PBEsol on HSE06 geometries gives a complex of a Ge-for-Zr substitution and a Hf-for-Zr substitution in monoclinic zirconium dioxide (charge +1, spin 1/2, about C1 symmetry, nucleus: Zr with 7 O at 2.03 to 2.22 Å, 2.22 Å from the atom with the most spin) (remark: the isotropic part is numerically unsure by about 3 MHz; the isotropic part lacks core polarization) a ⁹¹Zr isotropic hyperfine coupling constant of 7.66 MHz.
PBEsol on HSE06 geometries predicts that Pt on Hf's site in HfZrO4 (space group Pc) (polar orthorhombic phase, Hf and Zr in alternate (001) planes, charge +1, spin 1/2, about C1 symmetry, nucleus: Zr with 7 O at 2.01 to 2.38 Å, 2.38 Å from the atom with the most spin) (remark: hardly checked against measurements for such a metal; the isotropic part is numerically unsure by about 3 MHz; the isotropic part lacks core polarization) has a ⁹¹Zr isotropic hyperfine coupling constant of 4.34 MHz.